We ran HSE06 on triclinic Mg₄Cd₂TeSe₅ in P1 (remark: doubtful: it includes the strain energy of another functional's geometry) and found that its E_mix (ref. Mg₂CdTe₃ and Mg₂CdSe₃, both Cmc21) is 8.866 meV per atom.